Simulation summary

*HCO → *CH + *O on the Al/Ru-terminated RuAl(110) facet by harmonic transition-state theory on r2SCAN+rVV10//rev-vdW-DF2 (remark: the same calculation in rev-vdW-DF2 missed its lab check on barriers; the slab's lower magnetic state isn't used) -> log10 of the forward rate constant in s⁻¹ (200 °C) 7.5, log10 of the forward rate constant in s⁻¹ (300 °C) 8.5, log10 of the forward rate constant in s⁻¹ (400 °C) 9.2, log10 of the backward rate constant in s⁻¹ (300 °C, per site at unit coverages) -1.1
amorphous oxide with a metal composition of In:Ga:Zn = 5:1:6, O atom (bonded to 4 In; to 3 In without the defect; 3.01 Å from the defect) at interstitial H (charge -1; as H on metal; nearest metals In at 1.8 Å, In at 1.9 Å, In at 2.8 Å, Ga at 3.1 Å and In at 3.5 Å) by r2SCAN meta-GGA (remark: not checked against measurements; a learned potential made the glass; usually not the lowest form at this charge; includes a lasting rearrangement of the glass; without the cell's charged background, about 0.2 eV higher per unit of positive charge; with the core hole its sign may differ) -> initial-state O 1s binding-energy shift (relative to its element's mean in the defect-free film) -0.32 eV, initial-state O 1s binding-energy shift (relative to the same atom without the defect) 0.32 eV
Zn segregated to a substitutional site at the Σ5 (210)[001] STGB in fcc Cu, 1 Zn/(0.14 nm² GB), tension ⊥ GB, T = 0 K, fixed lateral cell, 30-site bicrystal, min. width 3.6 Å, GB–GB distance 12 Å, ε vs. clean bicrystal length, tension > 0 by RPBE -> normal stress (at 18% strain) 13.4 GPa, normal stress (at 18.75% strain) 13.5 GPa
interfacial diffusion of O at the Cu(111)/β-Si$_{3}$N$_{4}$(0001) coincidence interface, 9:1 heterointerface supercell, azimuthal angle 0°, misfit strain of -0.3% and -0.3% accommodated in Si$_{3}$N$_{4}$ by RPBE (remark: the same calculation in r2SCAN missed its lab check; an idealized interface) -> energy of the substitutional O above the most stable state of O there 0.24 eV, energy of the interstitial O above the most stable state of O there 0.00 eV